Simulation summary

amorphous Ga-Zn oxide (Ga:Zn = 2:1), Ga atom (neighbours O at 1.82, 1.87, 1.88 and 1.88 Å; nearest metal Ga at 2.87 Å; 2.18 Å from the defect) at an O vacancy holding two H (charge +1; as H2; the missing O was bonded to 2 Ga and 2 Zn; nearest metals Ga at 2.2 Å, Ga at 2.3 Å, Zn at 2.3 Å, Zn at 2.4 Å and Zn at 3.4 Å); HSE06 on r2SCAN geometries (remark: a learned potential made the glass; this form is never the stable one in HSE06); net s spin on the atom (in its PAW sphere): 0.001 electrons; net p spin on the atom (in its PAW sphere): 0.003 electrons; net d spin on the atom (in its PAW sphere): 0.003 electrons